h-BN (P63/mmc), Mg on B's site next to a vacancy of B
functional: DFT-HSE06
remark: Mg_B–v_B(-2) may not be converged; Mg_B–v_B can rearrange into a lower defect; v_B can rearrange into a lower defect
E_b for (Mg_B–V_B)′′ from Mg_B′ + V_B′ (isolated defects minus complex): 1.88 eV

B1 magnesium oxide, Li_Mg–V_Mg complex
functional: PBE0
E_b for (Li_Mg–V_Mg)× from Li_Mg× + V_Mg× (isolated defects minus complex): 1.25 eV
E_b for (Li_Mg–V_Mg)′ from Li_Mg′ + V_Mg× (isolated defects minus complex): 0.35 eV
E_b for (Li_Mg–V_Mg)′′ from Li_Mg′ + V_Mg′ (isolated defects minus complex): -0.24 eV
E_b for (Li_Mg–V_Mg)′′′ from Li_Mg′ + V_Mg′′ (isolated defects minus complex): -0.92 eV

β-gallium oxide (C2/m, #12), Al_Ga–In_Ga complex
functional: PBE0
E_b for (Al_Ga–In_Ga)× from Al_Ga× + In_Ga× (isolated defects minus complex): 0.03 eV

HfO2 (Pca21), Mg on Hf's site next to interstitial H
functional: DFT-r2SCAN
remark: the host may rearrange around Mg_Hf–H_i(+2); a lower state of Mg_Hf–H_i(+2) may be missing; the host may rearrange around Mg_Hf(+1)
E_b for (Mg_Hf–H_i)•• from Mg_Hf• + H_i• (isolated defects minus complex): 0.27 eV

monoclinic zirconia, Nb_Zr–O_i complex
functional: DFT-HSE06
remark: Nb_Zr–O_i(-3) is lower with its parts further apart; the host may rearrange around Nb_Zr–O_i(-3)
E_b for n-type limit, E_F = E_c (isolated defects minus complex): -0.45 eV

4H-silicon carbide, F_C–Si_C complex
functional: DFT-r2SCAN
E_b for (F_C–Si_C)••• from F_C••• + Si_C× (isolated defects minus complex): 0.25 eV
E_b for (F_C–Si_C)• from F_C• + Si_C× (isolated defects minus complex): 1.39 eV
E_b for (F_C–Si_C)× from F_C× + Si_C× (isolated defects minus complex): 1.46 eV
E_b for (F_C–Si_C)′ from F_C′ + Si_C× (isolated defects minus complex): 1.38 eV

2H-tungsten diselenide, Mo_W–O_Se complex
functional: DFT-r2SCAN
E_b for (Mo_W–O_Se)× from Mo_W× + O_Se× (isolated defects minus complex): -0.06 eV

zincite (zinc oxide), Mg_Zn–Li_i complex
functional: PBE0
E_b for (Mg_Zn–Li_i)• from Mg_Zn× + Li_i• (isolated defects minus complex): 0.01 eV

zinc-blende InP (F-43m), C on P's site next to S on P's site
functional: DFT-r2SCAN
E_b for (C_P–S_P)× from C_P′ + S_P• (isolated defects minus complex): 0.30 eV

2H-aluminum nitride, Zn_Al–V_Al complex
functional: DFT-HSE06
remark: Zn_Al–v_Al can rearrange into a lower defect; v_Al can rearrange into a lower defect
E_b for (Zn_Al–V_Al)× from Zn_Al′ + V_Al• (isolated defects minus complex): 0.56 eV
E_b for (Zn_Al–V_Al)′ from Zn_Al′ + V_Al× (isolated defects minus complex): 0.03 eV
E_b for (Zn_Al–V_Al)′′ from Zn_Al′ + V_Al′ (isolated defects minus complex): -0.24 eV
E_b for (Zn_Al–V_Al)′′′ from Zn_Al′ + V_Al′′ (isolated defects minus complex): -0.79 eV

bixbyite In2O3 (Ia-3), Mg on In's site next to Zr on In's site
functional: DFT-HSE06
remark: the host may rearrange around Mg_In(+1)
E_b for Fermi level at the host's own trapped hole's level (isolated defects minus complex): -0.12 eV

2H-MoS2 (P63/mmc), N on S's site next to interstitial H
functional: DFT-HSE06
E_b for (N_S–H_i)× from N_S′ + H_i• (isolated defects minus complex): 2.86 eV

diamond cubic Si (Fd-3m), Ge on Si's site next to interstitial F
functional: DFT-r2SCAN
E_b for (Ge_Si–F_i)• from Ge_Si× + F_i• (isolated defects minus complex): -0.01 eV
E_b for (Ge_Si–F_i)′ from Ge_Si× + F_i′ (isolated defects minus complex): 0.07 eV

zircon-type ZrSiO4, La_Zr–Y_Zr complex
functional: DFT-HSE06
E_b for E_F = E_v + E_g/2 (isolated defects minus complex): -0.29 eV
E_b for Fermi level at the host's own trapped electron's level (isolated defects minus complex): -0.29 eV
E_b for neutral pair from neutral constituents (isolated defects minus complex): 0.21 eV

ordered Hf0.5Zr0.5O2 (Pc, #7), Mg_Hf–Si_Hf complex, an ordered alloy
functional: DFT-HSE06
remark: the host may rearrange around Mg_Hf–Si_Hf(+1); a lower state of Mg_Hf–Si_Hf(+1) may be missing; the host may rearrange around Mg_Hf(+1); a lower state of Mg_Hf(+1) may be missing
E_b for Fermi level at the host's own trapped hole's level (isolated defects minus complex): 1.04 eV

diamond (carbon), Mg_C–Si_C complex
functional: DFT-HSE06
E_b for (Mg_C–Si_C)• from Mg_C• + Si_C× (isolated defects minus complex): 1.24 eV
E_b for (Mg_C–Si_C)× from Mg_C× + Si_C× (isolated defects minus complex): 2.41 eV
E_b for (Mg_C–Si_C)′ from Mg_C′ + Si_C× (isolated defects minus complex): 0.25 eV
E_b for (Mg_C–Si_C)′′ from Mg_C′′ + Si_C× (isolated defects minus complex): -1.62 eV

IGZO (P2/m, #10), Zn_Ga–V_O complex, an ordered alloy
functional: DFT-HSE06
E_b for (Zn_Ga–V_O)• from Zn_Ga′ + V_O•• (isolated defects minus complex): 1.04 eV
E_b for (Zn_Ga–V_O)′ from Zn_Ga′ + V_O× (isolated defects minus complex): 0.23 eV

beta-Si3N4 (P63/m), C on N's site next to P on Si's site
functional: DFT-HSE06
E_b for p-type limit, E_F = E_v (isolated defects minus complex): -0.29 eV
E_b for E_F = E_v + E_g/2 (isolated defects minus complex): 1.52 eV
E_b for neutral pair from neutral constituents (isolated defects minus complex): 4.19 eV

corundum (alumina), Mg_Al–Ti_Al complex
functional: DFT-HSE06
E_b for p-type limit, E_F = E_v (isolated defects minus complex): -0.08 eV
E_b for E_F = E_v + E_g/2 (isolated defects minus complex): 0.57 eV
E_b for n-type limit, E_F = E_c (isolated defects minus complex): -0.46 eV
E_b for neutral pair from neutral constituents (isolated defects minus complex): 3.95 eV

alpha-quartz silica, Mg_Si–K_i complex
functional: DFT-HSE06
E_b for E_F = E_v + E_g/2 (isolated defects minus complex): 2.61 eV

cuprite (cuprous oxide), Cl_O–Na_Cu complex
functional: DFT-HSE06
E_b for (Cl_O–Na_Cu)• from Cl_O• + Na_Cu× (isolated defects minus complex): 0.28 eV

zincblende gallium arsenide (F-43m, #216), N_As–Te_As complex
functional: DFT-HSE06
E_b for p-type limit, E_F = E_v (isolated defects minus complex): 0.07 eV
E_b for E_F = E_v + E_g/2 (isolated defects minus complex): 0.07 eV
E_b for n-type limit, E_F = E_c (isolated defects minus complex): 0.07 eV
E_b for neutral pair from neutral constituents (isolated defects minus complex): 0.07 eV

Si2N2O (Cmc21), O on N's site next to interstitial H
functional: DFT-HSE06
remark: the host may rearrange around O_N–H_i(-2)
E_b for (O_N–H_i)′′ from O_N′ + H_i′ (isolated defects minus complex): 0.35 eV

rhombohedral lanthanum aluminate, Mg_Al–V_Al complex
functional: DFT-HSE06
E_b for (Mg_Al–V_Al)′′′′ from Mg_Al′ + V_Al′′′ (isolated defects minus complex): -0.56 eV